Simulation summary

We ran r2SCAN+U+rVV10 on AgFeO(SeO3) (Pbca) and found that its energy of formation is -1.04 eV/atom.

When Sn9Ni5Fe4 (Cmmm) is calculated with r²SCAN, the energy of formation is -0.03 eV/atom.

When calcite-type FeBO3 is calculated with r2SCAN+U+rVV10, the energy of formation is -2.20 eV/atom.

We ran r2SCAN+rVV10 on Si2S5 (P1) and found that its energy of formation is -0.63 eV/atom.